Computed values

BaCu2S2 [C2/m], interstitial H by r2SCAN, against HSE06's band edges -> depth of the donor charge transition level from the CBM 1.21 eV, interstitial hydrogen acceptor energy E_A − E_V 0.61 eV, depth ΔE of the deepest defect level from the closer of E_c and E_v 0.61 eV
NaYTe2 [R-3m], Na vacancy by r2SCAN+rVV10, against HSE06's band edges -> depth of the donor charge transition level from the CBM 1.85 eV
KCu3S2 [P-3m1], H_i by r2SCAN, against HSE06's band edges -> depth of the donor charge transition level from the CBM 1.88 eV, interstitial hydrogen acceptor energy E_A − E_V 1.47 eV, depth ΔE of the deepest defect level from the closer of E_c and E_v 0.88 eV
Pb3Ta2Nb2O13 [Pmma], K_Pb by r2SCAN, against HSE06's band edges -> depth of the donor charge transition level from the CBM 2.46 eV, acceptor ionization energy 1.15 eV, depth ΔE of the deepest defect level from the closer of E_c and E_v 1.15 eV
YAgTe2 [P3m1], H_i by r2SCAN, against HSE06's band edges -> depth of the donor charge transition level from the CBM 1.12 eV, interstitial hydrogen acceptor energy E_A − E_V 0.66 eV, depth ΔE of the deepest defect level from the closer of E_c and E_v 0.66 eV
Rb3K5Nb8N16 [P-1], Zr_Nb by r2SCAN, against HSE06's band edges -> depth of the donor charge transition level from the CBM 2.69 eV, acceptor ionization energy 0.40 eV, depth ΔE of the deepest defect level from the closer of E_c and E_v 0.40 eV, classical capture barrier 6.41 eV
Cs2AgRhF6 [Fm-3m], H_i by r2SCAN, against HSE06's band edges -> depth of the donor charge transition level from the CBM 1.57 eV, acceptor ionization energy 2.50 eV, depth ΔE of the deepest defect level from the closer of E_c and E_v 1.57 eV
MgBeSe2 [Pna21], Li on Be's site by r2SCAN+rVV10, against HSE06's band edges -> depth of the donor charge transition level from the CBM 4.16 eV, dopant acceptor level above the valence band maximum 0.79 eV, depth ΔE of the deepest defect level from the closer of E_c and E_v 0.79 eV
BaCu2Te2 [Pnma], H_i by r2SCAN+rVV10, against HSE06's band edges -> depth of the donor charge transition level from the CBM 1.11 eV, interstitial hydrogen acceptor energy E_A − E_V 0.45 eV, depth ΔE of the deepest defect level from the closer of E_c and E_v 0.45 eV
LiAlS2 [P1], P_S by r2SCAN, against HSE06's band edges -> depth of the donor charge transition level from the CBM 3.21 eV, dopant acceptor level above the valence band maximum 1.44 eV, depth ΔE of the deepest defect level from the closer of E_c and E_v 1.44 eV
Na2SnS2 [Pnma], H_i by r2SCAN+rVV10, against HSE06's band edges -> depth of the donor charge transition level from the CBM 1.01 eV, interstitial hydrogen acceptor energy E_A − E_V 0.93 eV, depth ΔE of the deepest defect level from the closer of E_c and E_v 0.93 eV
Li2HfBr6 [R-3], Se_Br by r2SCAN+rVV10, against HSE06's band edges -> depth of the donor charge transition level from the CBM 3.29 eV, acceptor ionization energy 1.77 eV, depth ΔE of the deepest defect level from the closer of E_c and E_v 1.77 eV
CsBa3(N3)Te3 [P2/m], interstitial H by r2SCAN, against HSE06's band edges -> depth of the donor charge transition level from the CBM 1.45 eV, acceptor ionization energy 1.40 eV, depth ΔE of the deepest defect level from the closer of E_c and E_v 1.11 eV
chalcopyrite CuAlTe2, Va_Te by r2SCAN+rVV10, against HSE06's band edges -> depth of the donor charge transition level from the CBM 2.18 eV, acceptor ionization energy 1.06 eV, depth ΔE of the deepest defect level from the closer of E_c and E_v 1.06 eV
LiCu2I3 [Imm2], H_i by r2SCAN+rVV10, against HSE06's band edges -> depth of the donor charge transition level from the CBM 3.06 eV, interstitial hydrogen acceptor energy E_A − E_V 1.02 eV, depth ΔE of the deepest defect level from the closer of E_c and E_v 1.02 eV
NaBiS2 [R-3m], H_i by r2SCAN, against HSE06's band edges -> depth of the donor charge transition level from the CBM 0.18 eV, acceptor ionization energy 1.94 eV, depth ΔE of the deepest defect level from the closer of E_c and E_v 0.18 eV
Ag2TeS3 [Cc], H_i by r2SCAN, against HSE06's band edges -> depth of the donor charge transition level from the CBM 0.88 eV, interstitial hydrogen acceptor energy E_A − E_V 1.78 eV, depth ΔE of the deepest defect level from the closer of E_c and E_v 0.88 eV
CuBeBr3 [Pmna], Se on Br's site by r2SCAN+rVV10, against HSE06's band edges -> depth of the donor charge transition level from the CBM 2.64 eV, acceptor ionization energy 1.69 eV, depth ΔE of the deepest defect level from the closer of E_c and E_v 1.69 eV
Al4SiO4 [Cmc2_1], N_O by r2SCAN, against HSE06's band edges -> depth of the donor charge transition level from the CBM 3.80 eV, dopant acceptor level above the valence band maximum 1.57 eV, depth ΔE of the deepest defect level from the closer of E_c and E_v 1.57 eV
NaInSe2 [R-3m], H_i by a hydrogen-like model (on r2SCAN's band mass) (remark: a hydrogen-like estimate) -> depth of the donor charge transition level from the CBM 0.02 eV, depth ΔE of the deepest defect level from the closer of E_c and E_v 0.02 eV
LiSr2NI2 [P-3m1], Te_I by r2SCAN+rVV10, against HSE06's band edges -> depth of the donor charge transition level from the CBM 2.34 eV, acceptor ionization energy 0.71 eV, depth ΔE of the deepest defect level from the closer of E_c and E_v 0.71 eV
Cs2Ag2ZrTe4 [C222], H_i by r2SCAN+rVV10, against HSE06's band edges -> depth of the donor charge transition level from the CBM 1.13 eV, acceptor ionization energy 0.87 eV, depth ΔE of the deepest defect level from the closer of E_c and E_v 0.87 eV
RbBa3(N3)Te3 [P2/m], H_i by r2SCAN, against HSE06's band edges -> depth of the donor charge transition level from the CBM 1.47 eV, acceptor ionization energy 1.50 eV, depth ΔE of the deepest defect level from the closer of E_c and E_v 1.03 eV
NaLaSiSe4 [Ama2], H_i by r2SCAN, against HSE06's band edges -> depth of the donor charge transition level from the CBM 1.27 eV, acceptor ionization energy 1.53 eV, depth ΔE of the deepest defect level from the closer of E_c and E_v 1.27 eV, defect formation energy of the +1 hydrogen interstitial at the valence band edge with respect to gaseous H2 0.39 eV
RbI2 [P4/mmm], H_i by r2SCAN+rVV10, against HSE06's band edges -> depth of the donor charge transition level from the CBM 1.17 eV, interstitial hydrogen acceptor energy E_A − E_V 2.23 eV, depth ΔE of the deepest defect level from the closer of E_c and E_v 1.06 eV
Cu2Zn2O3 [C2], N_O by r2SCAN, against HSE06's band edges -> depth of the donor charge transition level from the CBM 1.70 eV, acceptor ionization energy 1.27 eV, depth ΔE of the deepest defect level from the closer of E_c and E_v 0.78 eV
Cu2ZrBr6 [C2], H_i by r2SCAN+rVV10, against HSE06's band edges -> depth of the donor charge transition level from the CBM 1.24 eV, interstitial hydrogen acceptor energy E_A − E_V 1.56 eV, depth ΔE of the deepest defect level from the closer of E_c and E_v 1.24 eV
Li5SiN3 [C2/m], C_N by r2SCAN, against HSE06's band edges -> depth of the donor charge transition level from the CBM 3.41 eV, dopant acceptor level above the valence band maximum 1.58 eV, depth ΔE of the deepest defect level from the closer of E_c and E_v 1.58 eV
NaAlSe2 [I4/mcm], As_Se by r2SCAN, against HSE06's band edges -> depth of the donor charge transition level from the CBM 2.24 eV, dopant acceptor level above the valence band maximum 1.21 eV, depth ΔE of the deepest defect level from the closer of E_c and E_v 1.21 eV
SnS [P2_13], H_i by r2SCAN, against HSE06's band edges -> depth of the donor charge transition level from the CBM 0.98 eV, interstitial hydrogen acceptor energy E_A − E_V 1.25 eV, depth ΔE of the deepest defect level from the closer of E_c and E_v 0.98 eV
Y2ZrSe5 [Pnma], H_i by r2SCAN, against HSE06's band edges -> depth of the donor charge transition level from the CBM 0.72 eV, acceptor ionization energy 0.90 eV, depth ΔE of the deepest defect level from the closer of E_c and E_v 0.72 eV
LiSr2Cu3Se4 [Pmn21], interstitial H by r2SCAN+rVV10, against HSE06's band edges -> depth of the donor charge transition level from the CBM 1.52 eV, acceptor ionization energy 1.12 eV, depth ΔE of the deepest defect level from the closer of E_c and E_v 0.84 eV